Computed values

PET-OMAD-S (machine-learned potential) run on LiCuSb (space group P63mc) finished: cell volume per atom = 17 Å³/atom
GGA-PBEsol run on AgNiAsCl (space group R3m) finished: unit-cell edge length a = 3.264 Å, c lattice constant = 22.55 Å, calculated density = 6.633 g cm⁻³, mean nearest-neighbour (NN) spacing = 2.391 Å, distance from nickel to the closest atom in its first coordination shell = 2.305 Å, maximum first-shell Ni–neighbour separation r_max = 2.494 Å
PBE+U run on Pb3Co2Si4O14 (space group C2) finished: magnetic moment per atom = 0.3 μB/atom
GGA-PBEsol run on ZrSiC2 (space group P3m1), -1.6% biaxial strain in the (0001) plane (remark: without LO-TO splitting) finished: highest Γ-point phonon frequency = 834 cm^-1
MACE-MPA-0 (machine-learned potential) run on ordered Cd0.5Zn0.5O (space group P3m1) finished: relative energy E_rel (reference: P-4m2 structure) = 19.34 meV per atom
GGA-PBE run on HfZrNbN3 (space group P-3m1), -1.5% biaxial strain in the (0001) plane finished: calculated bandgap = 0.0 eV
GGA-PBE run on La2Ni7As4 (space group Pmn2_1) finished: highest spin magnetic moment among all atomic sites = 0.000 μ_B
GGA-PBEsol run on Ba6AgIn (space group P-6m2), at 1 GPa (remark: doubtful) finished: cell volume per atom = 39 Å³/atom
GGA-PBEsol run on BaSrHf2O6 (space group Imm2) finished: calculated bandgap = 3.8 eV
GGA-PBE run on WVSi2 (space group Pmc2_1) finished: calculated bandgap = 0.0 eV
GGA-PBEsol run on rock-salt zirconium monocarbide (space group Fm-3m) (remark: without LO-TO splitting) finished: highest Γ-point phonon frequency = 442 cm^-1 [lab value: zone-centre TO phonon = 13 THz (zone-centre optical mode, TO and LO not distinguished)]
SevenNet-0+D3(BJ) (machine-learned potential) run on magnesium niobate (space group P2_1/c) finished: arithmetic mean of the Voigt and Reuss shear moduli = 58.35 GPa, polycrystalline Young's modulus (Hill) = 152.8 GPa, total energy with respect to the Pbcn-ordered phase = 34.23 meV per atom, ν_VRH = 0.309, longitudinal wave speed c_L in a polycrystal = 6.582 km/s, v_t (polycrystal) = 3.459 km/s